A Ga atom (bonded to 4 O at 1.79 to 1.87 Å) in amorphous GaZnO_x (Ga/Zn = 5/1) (defect-free, melt-quenched sample 8) was studied in r2SCAN with semicore states (remark: such values missed their lab check; a learned potential made the glass; the sign means little, as η is near 1), where its quadrupole interaction constant C_Q of the ⁷¹Ga nucleus equals -17.0 MHz.
CH2C(CH2)NH2/NiSi(010) (Ni/Si-terminated, axis convention b < a < c) was studied in r2SCAN+rVV10//rev-vdW-DF2 (remark: the same calculation in rev-vdW-DF2 missed its lab check), where its energy of formation from CH4(g), NH3(g) and H2(g) equals 1.60 eV.
Within DFT (PBEsol), layered hexagonal phase of GaN containing zinc at 16.7% and titanium at 16.7% of the cation sites, constrained to stay flat (pinned to the wurtzite polymorph's (0001) surface mesh, biaxial in-plane strain of +2%, cation disorder from a single Ga32Zn8Ti8N48 SQS) (remark: not checked against measurements) is found to have an a-axis lattice constant of 3.275 Å and a lattice parameter c of 4.764 Å.
An O atom (in C8H10O2Ru; bonded to C) of the adsorbed product of the step Ru(dmbd)(CO)3 → Ru(dmbd)(CO)2* + CO (dmbd = 2,3-dimethylbutadiene) on monoclinic HfO2(-111) hydroxylated to 2.3 bridged and 2.3 terminal OH groups/nm² (surface concentration Γ = 0.76 nm⁻²) was studied in HSE06 ΔSCF on r2SCAN+rVV10 geometries (remark: not checked against measurements; the product may have lower forms), where its core-level O 1s binding-energy shift (relative to O bonded to C in gaseous Ru(dmbd)(CO)3) equals -0.96 eV.
Within HSE06-D3(BJ)//r2SCAN+rVV10, the reaction O-Zr(C5H5)(OH)2* + H2O → O-Zr(OH)3* + CpH (co-reactant's ligand exchange; following O-H* + ZrCp(NMe2)3 → O-Zr(C5H5)(NMe2)2* + HNMe2 and then O-Zr(C5H5)(NMe2)2* + H2O → O-Zr(C5H5)(NMe2)(OH)* + HNMe2 and then O-Zr(C5H5)(NMe2)(OH)* + H2O → O-Zr(C5H5)(OH)2* + HNMe2; the grafted Zr is bonded to one O of the surface) on low-cristobalite SiO2(101) carrying 4.9 single (Q³) SiOH groups per 100 Å² (calculated in a cell of 1.63 square nanometers) (remark: not checked against measurements) is found to have a reactant E_ad (negative for exothermic adsorption) of -0.70 eV, a reaction energy from separated reactants to separated products of 0.45 eV, a net energy change from isolated reactants to isolated products at the most favorable site examined of 0.35 eV, an energy change on going from infinitely separated reactants to surface-bound products, before any desorb of -0.10 eV and an energy required to desorb the gaseous product of 0.55 eV.
One Kr atom in amorphous phase of Zr2Al2O7 was studied in rev-vdW-DF2 on r2SCAN+rVV10 geometries (remark: not checked against measurements; a learned potential made the glass), where its E(host + gas) − E(host) − E(free gas) at the most stable site (median of 5 cells) equals 2.04 eV.
The removal of one surface atom as CH4(g) on H-terminated 4H-SiC(000-1) (one H per top C atom) after adsorption of 12.2 H per nm² (simulation cell with a 0.98 nm² cross-section parallel to the surface) was studied in HSE06//r2SCAN+rVV10 (remark: not checked against measurements; a rebuilt layer, which a real surface needn't reach; an upper bound; on the hexagonally stacked one of this polytype's two terraces), where its energy required for removal at the least strongly held site found, any ligands being taken from the surface equals 3.50 eV.
Within r2SCAN with semicore states, an O atom (bonded to 2 In and 1 Ga at 1.78 to 2.22 Å) in amorphous InGaO_x (In/Ga = 2/1) (defect-free, melt-quenched sample 7) (remark: such values missed their lab check; a learned potential made the glass) is found to have an oxygen-17 quadrupolar coupling C_Q of 5.56 MHz.